DFT results

- EtCOOH adsorbed on α-cristobalite SiO2(101) with 2.4 OSiMe3 and 2.4 OH per nm², coverage 0.61 per nm², intact: r2SCAN+rVV10 (remark: distant slab atoms move, so it may depend on the cell's size; one of several forms of this termination; at best metastable, as a reacted form is lower in r2SCAN+rVV10) net atoms-in-molecules (Bader) charge on the adsorbate -0.02 e, vacuum level shift ΔE$_{vac}$ due to adsorption -0.15 eV
- RuCp2 adsorbed on bare MgO(100), non-dissociative adsorption, θ = 0.71 nm⁻²: r2SCAN+rVV10 net atoms-in-molecules (Bader) charge on the adsorbate -0.07 e, vacuum level shift ΔE$_{vac}$ due to adsorption -0.02 eV
- trisilylamine adsorbed on fluorinated monoclinic ZrO2(-111), with 18.0 F per nm², non-dissociative adsorption, θ = 0.75 nm⁻²: r2SCAN+rVV10 (remark: the surface is metastable, as it has a lower form; a bond of the surface opens) net atoms-in-molecules (Bader) charge on the adsorbate 0.13 e, vacuum level shift ΔE$_{vac}$ due to adsorption -0.36 eV
- AlMe3 adsorbed on 4H-SiC(0001), with one H on each top Si atom, non-dissociative adsorption, θ = 1.02 nm⁻²: r2SCAN+rVV10 net atoms-in-molecules (Bader) charge on the adsorbate -0.01 e, vacuum level shift ΔE$_{vac}$ due to adsorption 0.19 eV
- COOH* on Ru(0001) with C5H5 preadsorbed at 1.9 nm⁻², simulation cell of 1.59 nm² in the surface plane: rev-vdW-DF2 net QTAIM charge on the adsorbate -0.53 e, ΔWF on adsorption -0.13 eV, highest adsorbate normal-mode frequency (harmonic approximation) 3481 1/cm
- N2H4 adsorbed on Mo(110) precovered with 2.7 CH2CHCH2 per nm², 1.12 nm² cell: rev-vdW-DF2 net QTAIM charge on the adsorbate 0.00 e, ΔWF on adsorption -0.66 eV, highest adsorbate normal-mode frequency (harmonic approximation) 3362 1/cm
- ZrCl$_4$ on clean CoSi$_2$(111) with a Si-Co-Si trilayer termination, non-dissociative adsorption, θ = 0.91 nm⁻²: r2SCAN+rVV10 (remark: at best metastable, as a reacted form is lower in r2SCAN+rVV10) net atoms-in-molecules (Bader) charge on the adsorbate -0.42 e, adsorbate-induced work-function shift, Δφ 0.11 eV
- CH2CHCHCH adsorbed on Al-terminated θ-CuAl2(001): rev-vdW-DF2 net QTAIM charge on the adsorbate -2.15 e, work function change upon adsorption at one adsorbate per 1.46 nm² -0.19 eV, highest adsorbate normal-mode frequency (harmonic approximation) 3059 1/cm
- PH$_3$ on a Si(100)-(2×1) slab whose dimers each hold one NH$_2$ and one H, with all NH$_2$ on the same side of the row, non-dissociative adsorption, θ = 0.85 nm⁻²: r2SCAN+rVV10 net atoms-in-molecules (Bader) charge on the adsorbate 0.01 e, vacuum level shift ΔE$_{vac}$ due to adsorption -0.12 eV
- TaH3(cyclo[CCHCHCHCH])Cp adsorbed on Si-terminated TaSi2(10-12): rev-vdW-DF2 net QTAIM charge on the adsorbate -1.93 e, work function change upon adsorption at one adsorbate per 2.04 nm² -0.86 eV, highest adsorbate normal-mode frequency (harmonic approximation) 3164 1/cm
- CC(O)CHC(C)O adsorbed on Rh(211): rev-vdW-DF2 net QTAIM charge on the adsorbate -1.28 e, work function change upon adsorption at one adsorbate per 1.07 nm² 0.21 eV, highest adsorbate normal-mode frequency (harmonic approximation) 3069 1/cm
- Co(CO)3(NO) adsorbed on bare Co(0001), coverage 1.19 per nm², intact: r2SCAN+rVV10 net atoms-in-molecules (Bader) charge on the adsorbate -1.06 e, adsorbate-induced work-function shift, Δφ 0.33 eV, adsorbate magnetic moment, Hirshfeld spin analysis, magnitude 0.44 μB